Calculated properties

[PET-OMat-S (machine-learned potential)] Ni₁₀MoCr (I4/mmm): G_H = 88.89 GPa, modulus of elasticity (Hill average) = 232.9 GPa, Γ-point frequency of the computational cell's topmost phonon branch = 281.8 cm^-1, energy relative to the composition-weighted average of CrNi₅ and MoNi₅ in their P4/mmm forms = -7.985 meV per atom, ν_H = 0.310, polycrystalline longitudinal elastic wave velocity v_l = 5.964 km s⁻¹
[MACE-MPA-0 (machine-learned potential)] CuNbB (P6̄2m): G_H = 91.03 GPa, modulus of elasticity (Hill average) = 239.2 GPa, C11 = 294.8 GPa, C12 = 146.6 GPa, C13 = 185.9 GPa, C33 = 310.7 GPa
[PET-OMAD-S (machine-learned potential)] GaAuS₂ (Cc): G_H = 18.02 GPa, modulus of elasticity (Hill average) = 45.57 GPa, ν_H = 0.264, polycrystalline longitudinal elastic wave velocity v_l = 2.928 km s⁻¹, shear sound speed (polycrystalline) = 1.657 km s⁻¹, Debye temperature Θ_D from the average sound velocity = 199.1 K
[PBEsol] Al7P3AsSb3 (R3m): G_H = 35.63 GPa, modulus of elasticity (Hill average) = 90.76 GPa, C11 = 119.8 GPa, C12 = 41.55 GPa, C13 = 36.25 GPa
[PBEsol] CaSbN (P2₁/m): G_H = 28.28 GPa, modulus of elasticity (Hill average) = 73.02 GPa, ν_H = 0.291, polycrystalline longitudinal elastic wave velocity v_l = 4.457 km s⁻¹, shear sound speed (polycrystalline) = 2.419 km s⁻¹, Debye temperature Θ_D from the average sound velocity = 295.4 K
[PBEsol] Al₄NAs₂P (P3m1): G_H = 32.16 GPa, modulus of elasticity (Hill average) = 85.98 GPa, C11 = 122.3 GPa, C12 = 76.28 GPa, C13 = 54.24 GPa, C33 = 179.3 GPa
[PBEsol] AuK₅I₄ (C2/m): G_H = 5.97 GPa, modulus of elasticity (Hill average) = 15.39 GPa, ν_H = 0.288, polycrystalline longitudinal elastic wave velocity v_l = 2.367 km s⁻¹, shear sound speed (polycrystalline) = 1.291 km s⁻¹
[SevenNet-0+D3(BJ) (machine-learned potential)] Mg₃HgTe₂Se₂ (Amm2): G_H = 11.96 GPa, modulus of elasticity (Hill average) = 32.83 GPa, Γ-point frequency of the computational cell's topmost phonon branch = 278.1 cm^-1, energy relative to the composition-weighted average of HgMg₃Te₄ and HgMg₃Se₄ in their Amm2 forms = 7.983 meV per atom, ν_H = 0.372, polycrystalline longitudinal elastic wave velocity v_l = 3.505 km s⁻¹
[MACE-MPA-0 (machine-learned potential)] ordered Sc₀.₂In₀.₈N (I4̄m2): G_H = 43.94 GPa, modulus of elasticity (Hill average) = 116.4 GPa, C11 = 190.5 GPa, C12 = 53.33 GPa, C13 = 91.08 GPa, C33 = 141.3 GPa
[MACE-MPA-0+D3(BJ) (machine-learned potential)] Hf₃S₄Se₂ (P31m): G_H = 25.54 GPa, modulus of elasticity (Hill average) = 63.00 GPa, C11 = 139.9 GPa, C12 = 25.78 GPa, C13 = 9.52 GPa, C33 = 43.83 GPa
[PET-OMat-S (machine-learned potential)] AlTlZnS₃Te (P1): G_H = 19.03 GPa, modulus of elasticity (Hill average) = 48.10 GPa, Γ-point frequency of the computational cell's topmost phonon branch = 405.4 cm^-1, ν_H = 0.264, polycrystalline longitudinal elastic wave velocity v_l = 3.536 km s⁻¹, shear sound speed (polycrystalline) = 2.003 km s⁻¹
[PBEsol] Ag₂La₂Sr₂SeS₅ (Cm): G_H = 24.84 GPa, modulus of elasticity (Hill average) = 64.51 GPa, Γ-point frequency of the computational cell's topmost phonon branch = 294.3 cm^-1, energy relative to the composition-weighted average of SrLaAgSe₃ and SrLaAgS₃ in their C2/m forms = 11.04 meV per atom, ν_H = 0.298, polycrystalline longitudinal elastic wave velocity v_l = 4.112 km s⁻¹
[SG4] CdRu₂Sc₃ (P4/mmm): G_H = 49.42 GPa, modulus of elasticity (Hill average) = 129.0 GPa, C11 = 206.1 GPa, C12 = 80.83 GPa, C13 = 76.55 GPa, C33 = 134.8 GPa
[PET-OMAD-S (machine-learned potential)] YCN2F (Cmcm): G_H = 50.92 GPa, modulus of elasticity (Hill average) = 128.0 GPa, ν_H = 0.257, polycrystalline longitudinal elastic wave velocity v_l = 6.044 km s⁻¹, shear sound speed (polycrystalline) = 3.455 km s⁻¹, Debye temperature Θ_D from the average sound velocity = 506.1 K
[PET-OMat-S (machine-learned potential)] HgP2 (Pna21): G_H = 27.05 GPa, modulus of elasticity (Hill average) = 69.50 GPa, ν_H = 0.284, polycrystalline longitudinal elastic wave velocity v_l = 3.841 km s⁻¹, shear sound speed (polycrystalline) = 2.108 km s⁻¹, Debye temperature Θ_D from the average sound velocity = 243.0 K
[SevenNet-l3i5 (machine-learned potential)] BeZnPbTe3 (Cc): G_H = 8.35 GPa, modulus of elasticity (Hill average) = 23.10 GPa, ν_H = 0.383, polycrystalline longitudinal elastic wave velocity v_l = 2.746 km s⁻¹, shear sound speed (polycrystalline) = 1.196 km s⁻¹, Debye temperature Θ_D from the average sound velocity = 127.4 K
[PET-OMat-S (machine-learned potential)] Pt₆TiSi₄ (P6̄m2): G_H = 44.39 GPa, modulus of elasticity (Hill average) = 123.6 GPa, C11 = 256.5 GPa, C12 = 171.4 GPa, C13 = 154.5 GPa, C33 = 251.2 GPa
[PBEsol] MoTiSi (P6̄2m): G_H = 85.54 GPa, modulus of elasticity (Hill average) = 224.3 GPa, C11 = 326.5 GPa, C12 = 153.6 GPa, C13 = 140.8 GPa, C33 = 268.7 GPa
[PET-OMAD-S (machine-learned potential)] stannite Cu2CdSnSe4 (I-42m): G_H = 19.77 GPa, modulus of elasticity (Hill average) = 53.44 GPa, C11 = 75.69 GPa, C12 = 52.69 GPa, C13 = 52.47 GPa, C33 = 72.74 GPa
[PBEsol] In₃Ir₃Zr₂HfMg₃ (Imm2): G_H = 52.45 GPa, modulus of elasticity (Hill average) = 140.2 GPa, Γ-point frequency of the computational cell's topmost phonon branch = 312.5 cm^-1, energy relative to the composition-weighted average of MgZrIrIn and MgHfIrIn in their F4̄3m forms = -0.559 meV per atom, ν_H = 0.337, polycrystalline longitudinal elastic wave velocity v_l = 4.466 km s⁻¹
[PBEsol] Cs₄SiGeS₆ (Cm): G_H = 6.68 GPa, modulus of elasticity (Hill average) = 17.55 GPa, Γ-point frequency of the computational cell's topmost phonon branch = 570.9 cm^-1, energy relative to the composition-weighted average of Cs₂SiS₃ and Cs₂GeS₃ in their C2/m forms = 0.639 meV per atom, ν_H = 0.313, polycrystalline longitudinal elastic wave velocity v_l = 2.658 km s⁻¹
[PET-OMAD-S (machine-learned potential)] AuTaTi₂ (Ama2): G_H = 81.39 GPa, modulus of elasticity (Hill average) = 207.9 GPa, ν_H = 0.278, polycrystalline longitudinal elastic wave velocity v_l = 4.699 km s⁻¹, shear sound speed (polycrystalline) = 2.608 km s⁻¹, Debye temperature Θ_D from the average sound velocity = 340.2 K
[PET-MAD-S 1.6 (machine-learned potential)] BeLiAs (P6₃mc): G_H = 64.34 GPa, modulus of elasticity (Hill average) = 146.8 GPa, C11 = 163.3 GPa, C12 = 37.44 GPa, C13 = 19.30 GPa, C33 = 138.2 GPa
[PET-MAD-S 1.6 (machine-learned potential)] HgKF (P4/nmm): G_H = 7.11 GPa, modulus of elasticity (Hill average) = 19.13 GPa, C11 = 42.18 GPa, C12 = 22.90 GPa, C13 = 10.13 GPa, C33 = 26.31 GPa
[PET-OMat-S (machine-learned potential)] Al₄RuCuCo₆ (I4mm): G_H = 70.07 GPa, modulus of elasticity (Hill average) = 183.9 GPa, Γ-point frequency of the computational cell's topmost phonon branch = 372.0 cm^-1, ν_H = 0.312, polycrystalline longitudinal elastic wave velocity v_l = 5.965 km s⁻¹, shear sound speed (polycrystalline) = 3.119 km s⁻¹
[MACE-MPA-0+D3(BJ) (machine-learned potential)] Zn₃CdMg₂Te₆ (P3m1): G_H = 15.18 GPa, modulus of elasticity (Hill average) = 41.02 GPa, C11 = 67.88 GPa, C12 = 38.74 GPa, C13 = 29.23 GPa, C33 = 83.18 GPa
[PET-OMat-S+D3(BJ) (machine-learned potential)] ordered Al₀.₅Ga₀.₅S (Cm): G_H = 16.73 GPa, modulus of elasticity (Hill average) = 41.90 GPa, ν_H = 0.253
[PET-OMat-S (machine-learned potential)] ZnRh₃Ag₂ (P4/mmm): G_H = 49.97 GPa, modulus of elasticity (Hill average) = 134.6 GPa, C11 = 213.9 GPa, C12 = 105.7 GPa, C13 = 129.5 GPa, C33 = 166.4 GPa
[MACE-MPA-0 (machine-learned potential)] InGaV2As4 (Amm2): G_H = 13.96 GPa, modulus of elasticity (Hill average) = 36.30 GPa, Γ-point frequency of the computational cell's topmost phonon branch = 227.6 cm^-1, ν_H = 0.300, polycrystalline longitudinal elastic wave velocity v_l = 3.152 km s⁻¹, shear sound speed (polycrystalline) = 1.685 km s⁻¹
[SevenNet-l3i5 (machine-learned potential)] NbTaAsP (Pc): G_H = 87.78 GPa, modulus of elasticity (Hill average) = 227.2 GPa, ν_H = 0.294, polycrystalline longitudinal elastic wave velocity v_l = 5.675 km s⁻¹, shear sound speed (polycrystalline) = 3.064 km s⁻¹, Debye temperature Θ_D from the average sound velocity = 397.1 K
[rVV10] Bi₄SnSe₇ (P3̄m1): G_H = 22.94 GPa, modulus of elasticity (Hill average) = 57.81 GPa, C11 = 82.47 GPa, C12 = 24.28 GPa, C13 = 26.96 GPa
[PBEsol] BiLiRb₂ (Cmcm): G_H = 6.59 GPa, modulus of elasticity (Hill average) = 16.86 GPa, ν_H = 0.279, polycrystalline longitudinal elastic wave velocity v_l = 2.317 km s⁻¹, shear sound speed (polycrystalline) = 1.283 km s⁻¹